compound  symmetry  case  functional  remark  highest phonon wavenumber at q = 0 (without LO–TO splitting) [cm⁻¹]
ScTaTi4  F-43m  -  PET-OMat-S (machine-learned potential)  without LO-TO splitting  286
Ge7Si  Amm2  -  PET-OMAD-S (machine-learned potential)  without LO-TO splitting  375
Tl  P63/mmc  (0001) biaxial strain, ε∥ = +1%, ε⊥ = 0  GGA-PBEsol  doubtful: the k-mesh, or the interpolation on it, may be too coarse; without LO-TO splitting  85
Pb3Hg3Zn2Se8  Cmm2  -  GGA-PBEsol  without LO-TO splitting  196
Ti5Nb2NiSi8  Pm  -  PET-OMat-S (machine-learned potential)  without LO-TO splitting  440
PdSnSb2  R3m  -  GGA-PBEsol  without LO-TO splitting  208
CdZnTe2  P-4m2  -3% biaxial strain in the (001) plane  GGA-PBE  without LO-TO splitting  173
RuFeTe4  P2/m  -  DFT-LDA  without LO-TO splitting  280